| Crystal | Space group | Case | lab value | Method | Remark | Result |
|---|---|---|---|---|---|---|
| orthorhombic ZrGeO4 | Cmmm | - | ZrGeO4 (I41/a): bulk modulus = 238 GPa | MACE-MPA-0 (machine-learned potential) | - | bulk modulus 196 GPa |
| cubic NaSc3HgSb4 | P-43m | - | - | vdW-DF-C09 | doubtful: it includes the strain energy of another functional's geometry | formation energy per atom -0.25 eV/atom |
| (100) orthorhombic PtNiSi2 surface | Pmn2_1 | 5.2 Å film | - | rVV10 | - | calculated energy band gap 0.00 eV |
| (010) monoclinic LiMg2Sn surface | Cm | 6.7 Å film | - | DFT (LDA) | - | mean nearest-neighbour distance 2.892 Å; height difference between the highest and lowest nuclei in the film 5.776 Å; closest atom–atom distance 2.789 Å |
| GaP | - | film, in (10-10) orientation,, about 10 Å thick, with As for the outermost P | - | DFT-PBEsol | - | ionization potential (IP) 4.76 eV |
| zinc-blende Sn0.5Ge0.5 | - | B_Sn defect, 1 in 16 | - | DFT-PBEsol | - | unit-cell edge length a 6.025 Å; mean dopant-site bond length (CN = 4) 2.145 Å; per-atom volume change ΔV/V0 -4.628 % |
| ScAg | - | film, in (110) orientation,, about 10 Å thick | - | RPBE | - | calculated energy band gap 0.00 eV |
| CdMg2ZnS2Se2 | Cmm2 | - | - | PBE+D3(BJ) | doubtful: it includes the strain energy of another functional's geometry | mixing energy relative to CdZn3S2Se2 and CdMg3S2Se2 in the Cmm2 structure 5.419 meV per atom |
| marcasite FeTe2 | Pnnm | (010) surface, 15.6 Å film | - | SevenNet-0 (machine-learned potential) | - | surface energy σ 0.57 J/m² |
| TiAsTe | Immm | (100) surface, 5.3 Å film | - | DFT (LDA) | - | E_vac − EF 4.43 eV |
| trigonal ordered GaSe0.5S0.5 | P3m1 | ultrathin sheet, 1 layer | - | PBE+D3(BJ) | doubtful | E_vac − E_CBM 3.89 eV |
| orthorhombic ordered TlSe0.25S0.75 | Fmm2 | - | - | optB86b-vdW | doubtful: it includes the strain energy of another functional's geometry | mixing energy relative to TlSe and TlS in the I4/mcm structure 3.552 meV per atom |
| SnCoO2 | R-3m | In substituting for Sn, 1 in 7 | - | DFT-r2SCAN | - | D(E) averaged from about 0.4 eV below to about 0.4 eV above EF 0.142 states/eV per atom |
| (11-20) trigonal In2AlSb3 surface | P3m1 | 4.5 Å film | - | HSEsol | - | ionization potential (IP) 5.35 eV |
| (10-10) rhombohedral NiFe surface | R-3m | 3.6 Å film | - | DFT-PBE | - | magnetic moment per atom 1.82 μB/atom |
| 2H-WSe2 | - | Ta_W defect, under +0.8% of biaxial strain in the (0001) plane, 25% Ta | - | PBE+D3(BJ) | doubtful | net magnetic moment of the simulation cell (spin only) 0.227 μ_B; largest on-site spin moment 0.112 μ_B |
| (010) orthorhombic K2PtS2 surface | Immm | 10.3 Å film | - | HSE06@PBE | - | calculated minimum direct band gap 1.940 eV |
| (001) tetragonal rutile VO2 surface | - | 5.6 Å film | VO2 (P21/c): work function = 4.81 eV | DFT-r2SCAN | - | E_vac − EF 5.12 eV |
| (111) fluorite CdF2 surface | - | 15.6 Å film | - | DFT-r2SCAN | - | surface energy σ 0.48 J/m² |
| rhombohedral BiSbSTe2 | R3m | ultrathin sheet, 3 layers | - | HSE03 | doubtful | ionization potential (IP) 6.12 eV |
| (100) tetragonal SrZnNF surface | P4/nmm | 7.3 Å film | - | DFT-PBEsol | - | surface energy σ 0.64 J/m² |
| InGaSe2 | P-3m1 | - | - | PBE+D3(BJ) | - | electron band mass 0.08 m_e |
| orthorhombic Al2InGaN2As2 | Cmm2 | - | - | DFT-PBE | - | mass density 4.898 g/cm^3; mean nearest-neighbour distance 2.125 Å; unit-cell edge length a 6.632 Å; length of lattice vector b 7.817 Å; c-axis lattice parameter 5.446 Å; average distance from In to its 2 nearest neighbors 2.320 Å |
| rhombohedral ordered InP0.5As0.5 | R-3m | - | - | WC+SOC | - | D(E) averaged from about 0.2 eV below to about 0.2 eV above EF 0.529 states/eV per atom; average Fermi velocity 6.927 10⁵ m/s |
| (11-20) hexagonal Be2YN2Br surface | P-6m2 | 9.4 Å film | - | DFT-r2SCAN | doubtful: the cells may differ in a second way, such as a distortion that only some of them made, so their differences needn't come from the stated change | ionization potential (IP) 3.82 eV |
| (110) alpha-CuInSe2 surface | - | 10.2 Å film | CuInSe2 (chalcopyrite, I-42d): electron affinity = 4.58 eV (300 K) | HSE03 | - | E_vac − E_CBM 4.25 eV |
| monoclinic WMoGe2Si2 | C2/m | - | - | DFT-r2SCAN | doubtful: it includes the strain energy of another functional's geometry | formation energy per atom -0.17 eV/atom |
| hexagonal La2AgCuSi2 | P-6m2 | Cd_Ag defect, 1 in 4 | - | PBE+D3 | - | D(E) averaged from about 0.4 eV below to about 0.4 eV above EF 0.668 states/eV per atom |
| monoclinic LuTaO4 | C2/m | - | - | rSCAN | - | electron band mass 1.06 m_e |
| TiSiC2 | P3m1 | - | - | DFT-r2SCAN | - | calculated energy band gap 1.23 eV |
| (11-20) delta-WN surface | P-6m2 | 5.7 Å film | - | DFT-PBE | - | D(E) averaged from about 0.2 eV below to about 0.2 eV above EF 0.333 states/eV per atom |
| trigonal Mo2SSe2Te | P3m1 | Sb_Te defect (site 2 of 2), 1 in 6 | - | r²SCAN+D3(BJ) | - | unit-cell edge length a 3.329 Å; c-axis lattice parameter 26.05 Å; mean dopant-site bond length (CN = 3) 2.762 Å; per-atom volume change ΔV/V0 -0.327 % |